| Formula | Symmetry | Functional | Remark | Result | measured |
|---|---|---|---|---|---|
| K6MnS4 | P6_3mc, no. 186 | r2SCAN meta-GGA | - | crystallographic density D_x 2.15 g cm⁻³; E_compound − E_competing phases -13 meV/atom; E_coh 3.15 eV per atom | - |
| BiFeO4 | I41md | r²SCAN+U | - | largest atom-resolved magnetic moment 3.99 μB; saturation magnetization 0.00 T; energy change from FM to the most stable non-FM ordering -104 meV per magnetic atom | - |
| LaIr2 | Fd-3m, no. 227 | r2SCAN meta-GGA | - | bulk modulus B 187 GPa | - |
| TaVO4 | I41md | r²SCAN+U | - | E_f -2.96 eV per atom | - |
| beta-Li3PO4 | Pmn21 | r2SCAN meta-GGA | - | shear modulus 46 GPa; Young's modulus 115 GPa | - |
| AlPSe2S2 | C2, no. 5 | r²SCAN+rVV10, harmonic | relaxed again to a c axis 19% shorter than its try's | min ω_opt(Γ) (r2SCAN, < 0 if imaginary) 55 cm⁻¹; highest optical phonon frequency at the Gamma point calculated with r2SCAN without LO/TO splitting 558 cm⁻¹; r2SCAN frequency of the softest cell-doubling mode (imaginary shown as negative) 13 cm⁻¹; r²SCAN minimum phonon frequency (negative if imaginary, otherwise set to 0) 0 cm⁻¹; highest phonon frequency calculated with r2SCAN 574 cm⁻¹; centre of gravity of the r²SCAN vibrational density of states 247 cm⁻¹ | - |
| Ca2H3I | P-3m1, no. 164 | HSE06 hybrid DFT | - | calculated smallest valence-to-conduction band separation at the same k-point 3.17 eV | - |
| SrCaMgP2(130) slab | Cmc2_1, no. 36 | r2SCAN meta-GGA | - | ionisation energy 3.31 eV | - |
| InV4Te8 | F-43m, no. 216 | r²SCAN+DMFT at 600 K with a fixed double counting | - | magnetic-ion PDOS normalized to the total DOS at the poorer DMFT gap edge (0 when the gap is absent or determined by a wide band) 0.00 % | - |
| Ba2CeMnO5 | Imma | r²SCAN+U | - | crystallographic density D_x 5.87 g cm⁻³; E_compound − E_competing phases 12 meV/atom | - |
| LiAuSe2 | C2/m, no. 12 | r²SCAN+rVV10 | - | bulk modulus B 42 GPa | - |
| hexagonal Mn5Si3 | P6_3/mcm, no. 193 | PBEsol+DMFT at 600 K with a fixed double counting | - | magnetic-ion PDOS normalized to the total DOS at the poorer DMFT gap edge (0 when the gap is absent or determined by a wide band) 0.00 % | - |
| Sc3TiO6 | R3 | r2SCAN meta-GGA | - | largest atom-resolved magnetic moment 0.60 μB; saturation magnetization 0.00 T; energy change from FM to the most stable non-FM ordering -3 meV per magnetic atom | - |
| Ti2Ni | Fd-3m, no. 227 | r2SCAN meta-GGA | - | shear modulus 51 GPa; Young's modulus 137 GPa | - |
| CaNbO4(30-4) slab | P2_1/c, no. 14 | r2SCAN meta-GGA | - | surface energy 0.94 J/m2 | - |
| MgCdSn2As4 | I-4, no. 82 | r²SCAN+rVV10 | - | volume 27.6 A^3/atom | - |
| Ta2Cr2C3 | C2/m | r2SCAN meta-GGA | - | bulk modulus B 221 GPa | - |
| Tb3Rh7Si4(10-1) slab | C2/m, no. 12 | r2SCAN meta-GGA | - | surface energy 1.84 J/m2 | - |
| Sr2NiWO6 | I4/m, no. 87 | r2SCAN meta-GGA | - | crystallographic density D_x 6.99 g cm⁻³; E_compound − E_competing phases -35 meV/atom | Sr2NiWO6 (tetragonal double perovskite, I4/m): density = 6.97 g/cm³ (powder, nanostructure, 292 K, X-ray density, nanocrystalline, 49 nm crystallites, XRD Rietveld refinement) |
| Zn4Si2O7(OH)2 | Cm | r2SCAN meta-GGA | - | crystallographic density D_x 3.42 g cm⁻³; E_compound − E_competing phases 18 meV/atom; E_coh 4.70 eV per atom | - |
| NiSc3AlS7 | P6_3, no. 173 | r²SCAN+DMFT at 600 K | - | magnetic-ion contribution to the states at the poorer edge of that gap 12 % | - |
| Ba2NdCu3O6 | P4/mmm | r²SCAN+DMFT at 600 K with a fixed double counting, paramagnetic | 4f levels left out; 4f moments left out | gap in the paramagnetic DMFT spectral function 0.0 eV; DMFT local moment μ_loc (instantaneous) 0.773 μB | - |
| LiYF4 | I41/a | G0W0 from r²SCAN (with r²SCAN's spin-orbit coupling added) | - | calculated G₀W₀+SOC gap difference E_g(direct) − E_g(fundamental) 0.00 eV | - |
| CaGe4O9 | C2 | r2SCAN meta-GGA | - | E_f -1.84 eV per atom | - |
| Fe2Al3 | I4/mmm, no. 139 | r2SCAN meta-GGA | - | bulk modulus B 123 GPa | - |
| LiCuPO4 | I-4, no. 82 | r²SCAN+U | - | crystallographic density D_x 3.43 g cm⁻³; E_compound − E_competing phases 33 meV/atom | - |
| MgAl2O4 spinel | Fd-3m | HSE06 hybrid DFT | - | E (HSE06) 272 GPa; G_HSE06 107 GPa; bulk modulus (K) 202 GPa | Young's modulus = 260 GPa (spinel, typical, dense ceramic), shear modulus = 108 GPa, bulk modulus = 196.2 GPa |
| FeB-type TiSi | - | the RPA on the bulk modulus (on r²SCAN's orbitals) | - | B_0 (RPA) 147 GPa | - |
| Lu2MgTe4 | Fd-3m, no. 227 | r²SCAN0 | - | calculated smallest valence-to-conduction band separation at the same k-point 2.32 eV; calculated E_g (with SOC) 1.99 eV; crystallographic density D_x 6.22 g cm⁻³; E_compound − E_competing phases -5 meV/atom | - |
| C | Fd-3m, no. 227 | r2SCAN meta-GGA | - | bulk modulus B 451 GPa | bulk modulus = 443 GPa (diamond, 298 K) |
| MnCo4Al3 | Pmmm | r2SCAN meta-GGA | - | shear modulus 119 GPa; Young's modulus 290 GPa | - |
| Mg2Rh3Si(11-20) slab | R-3m, no. 166 | r2SCAN meta-GGA | - | work function φ 4.13 eV | - |